First-principles data

* CrAs$_2$ (Cmc2$_1$): PET-OMat-S (machine-learned potential) compression modulus 123 GPa
* Y$_4$PtCu$_3$ (Pmm2): r²SCAN compression modulus 79 GPa
* In$_6$AlGaPtO$_8$ (F$\bar{4}$3m): PBEsol compression modulus 140 GPa
* SrCo$_2$Ga$_2$ (I4/mmm): SevenNet-0 (machine-learned potential) compression modulus 75 GPa
* InNiBi (F$\bar{4}$3m): MACE-MPA-0 (machine-learned potential) compression modulus 66 GPa
* Zr3Nb3Pt2 (R32): PET-OMAD-S (machine-learned potential) compression modulus 161 GPa
* MgHgPbSiP$_4$ (I$\bar{4}$): PBEsol compression modulus 66 GPa
* Zr$_2$CuZn$_6$ (P$\bar{3}$m1): PET-OMAD-S (machine-learned potential) compression modulus 112 GPa